Calculated properties

Formula; System; Method; Remark; Result
first transition state in the aqueous cleavage of the Si-O bond of SiF3-OAl(OH)2(H2O) (a cluster model of a silicate of Al) by HF; "3 further explicit waters, etchant at 1 mol/L, associative path; at this point: Si-F forms"; ωB97M-V/SMD//B3LYP-D4; -; "Wiberg bond index (WBI) for the Si-O bond to the departing group 0.89; q_IAO(central Si) 2.04 e; IAO charge on the leaving O -1.06 e; Wiberg bond index (WBI) for the incipient Si–F bond 0.20"
intermediate in the aqueous cleavage of the Si-O bond of Si(OSiH3)2(CH3)-OSiH3 (a cluster model of a low-k organosilicate) by water (helped by acetic acid); "3 further explicit waters, etchant at 1 mol/L, associative path; at this point: adduct"; ωB97M-V/SMD//B3LYP-D4; -; "Wiberg bond index (WBI) for the Si-O bond to the departing group 0.57; q_IAO(central Si) 1.77 e; IAO charge on the leaving O -1.02 e"
intermediate in the aqueous cleavage of the Si-O bond of Si(CH3)2(OH)-OSiH3 (a cluster model of a low-k organosilicate) by two HF; "3 further explicit waters, etchant at 1 mol/L, its parts already together, associative path; at this point: adduct"; ωB97M-V/SMD//B3LYP-D4; -; "Wiberg bond index (WBI) for the Si-O bond to the departing group 0.68; q_IAO(central Si) 1.68 e; IAO charge on the leaving O -0.99 e; Wiberg bond index of the newly formed Si–F bond 0.41"
first intermediate in the cleavage of the Si–O bond of the SiO2 cluster model Si(OSiH3)(OH)2-OSiH3 by HF2⁻ in water; "2 further explicit waters, etchant at 1 mol/L, associative path; at this point: adduct"; ωB97M-V/SMD//B3LYP-D4; -; "Wiberg bond index (WBI) for the Si-O bond to the departing group 0.52; q_IAO(central Si) 1.90 e; IAO charge on the leaving O -1.01 e; Wiberg bond index of the newly formed Si–F bond 0.47"
first transition state in the aqueous acid hydrolysis of the Si-O bond of SiF3-OSiH3 (a cluster model of SiO2) with H3O⁺; "2 further explicit waters, etchant at 1 mol/L, associative path; at this point: Si-O forms"; ωB97M-V/SMD//B3LYP-D4; the vibrations don't confirm a saddle; "Wiberg bond index (WBI) for the Si-O bond to the departing group 0.79; q_IAO(central Si) 2.09 e; IAO charge on the leaving O -1.02 e; Wiberg bond index (WBI) for the incipient Si–O bond 0.18"
second intermediate in the aqueous cleavage of the Si-O bond of Si(CH3)F2-OSiH3 (a cluster model of a low-k organosilicate) by HF; "3 further explicit waters, etchant at 1 mol/L, associative path; at this point: adduct"; ωB97M-V/SMD//B3LYP-D4; -; "Wiberg bond index (WBI) for the Si-O bond to the departing group 0.35; q_IAO(central Si) 1.94 e; IAO charge on the leaving O -0.86 e"
fourth transition state in the aqueous cleavage of the Si-O bond of SiF3-OSn(OH)3 (a cluster model of a silicate of Sn) by HF with H3O⁺; "3 further explicit waters, etchant at 1 mol/L, its parts already together, associative path; at this point: Si-O breaks and H transfer"; ωB97M-V/SMD//B3LYP-D4; -; "Wiberg bond index (WBI) for the Si-O bond to the departing group 0.08; q_IAO(central Si) 2.04 e; IAO charge on the leaving O -0.88 e"
the intermediate in the aqueous cleavage of the Si-O bond of Si-OH at a corner of the cube Si8O12, whose other corners bear H (a cluster model of SiO2) by F⁻; "3 further explicit waters, etchant at 1 mol/L, associative path; at this point: adduct"; ωB97M-V/SMD//B3LYP-D4; -; "Wiberg bond index (WBI) for the Si-O bond to the departing group 0.69; q_IAO(central Si) 1.91 e; IAO charge on the leaving O -0.88 e; Wiberg bond index of the newly formed Si–F bond 0.46"
the transition state in the aqueous cleavage of the Si-O bond of Si(CH3)3-OH (a cluster model of a low-k organosilicate) by water; "3 further explicit waters, in pure water, direct path with no adduct; at this point: Si-O forms, Si-O breaks and 4 H transfers"; ωB97M-V/SMD//B3LYP-D4; -; "Wiberg bond index (WBI) for the Si-O bond to the departing group 0.38; q_IAO(central Si) 1.50 e; IAO charge on the leaving O -0.72 e; Wiberg bond index (WBI) for the incipient Si–O bond 0.29"
the third transition state in the aqueous cleavage of the Si-O bond of Si(OH)3-OH by H3PO4; "2 further explicit waters, etchant at 1 mol/L, associative path; at this point: Si-O breaks"; ωB97M-V/SMD//B3LYP-D4; -; "Wiberg bond index (WBI) for the Si-O bond to the departing group 0.23; q_IAO(central Si) 1.91 e; IAO charge on the leaving O -0.73 e"
fifth transition state in the aqueous cleavage of the Si-O bond of SiF3-OSi(OH)3 (a cluster model of SiO2) by F⁻; "4 further explicit waters, etchant at 1 mol/L, associative path; at this point: Si-O breaks"; ωB97M-V/SMD//B3LYP-D4; -; "Wiberg bond index (WBI) for the Si-O bond to the departing group 0.12; q_IAO(central Si) 2.01 e; IAO charge on the leaving O -0.90 e"
first intermediate in the aqueous cleavage of the Si-O bond of SiF3-OGa(OH)2(H2O) (a cluster model of a silicate of Ga) by F⁻; "3 further explicit waters, etchant at 1 mol/L, associative path; at this point: adduct"; ωB97M-V/SMD//B3LYP-D4; -; "Wiberg bond index (WBI) for the Si-O bond to the departing group 0.76; q_IAO(central Si) 2.03 e; IAO charge on the leaving O -1.01 e"